HSE06-D3(BJ)//r2SCAN+rVV10 run on CuCl (110), ligand transfer Cl* + CF3COOH → CF3COO* + HCl, which hands CF3COO to a top Cu atom (originally bonded to 3 Cl), simulation cell with a 1.60 nm² cross-section parallel to the surface (remark: r2SCAN+rVV10 missed its lab check on barriers; a higher saddle may lie on the way; no saddle was found; the ligand ends on another atom; the whole slab distorted, so it may not be the real surface) finished: overall energy barrier, desorption included (largest energy rise from any state to any later state) = 1.50 eV
HSE06 + transition-state theory with r2SCAN prefactors run on vacant O site in amorphous In–Ga–Zn oxide (In:Ga:Zn = 5:1:3), independent structural model 4 with 168 atoms (remark: a learned potential made the glass; not checked against measurements; corrected for the glass's own relaxation) finished: Ea(D) of the defect (q = +2, 100–400 °C) = 1.73 eV, lg(D0 / cm² s⁻¹), charge state +2, Arrhenius fit over 100–400 °C = -1.2
optB88-vdW//r2SCAN+rVV10 run on clean W(110), reaction MoOCl4 → MoOCl3* + Cl* at a full inhibitor layer of butylphosphonic acid (bound by BuPO3H2 → PC4H10O3* + ½ H2; 5.4 per nm²), less one molecule per cell,, cell footprint 1.48 nm² (remark: not checked against measurements; the inhibitors move aside, over an unknown barrier; the reference layer relaxed to a lower form) finished: transition-state level, with the zero of energy at the separated reactants = -1.51 eV
DFT-PBEsol run on Nb (columbium) (space group Im-3m, #229), V(Nb)-Re(Nb) complex, minimum-energy geometry along the jump path (remark: this method missed its lab check) finished: relaxation volume ΔV_rel = -11.4 Å3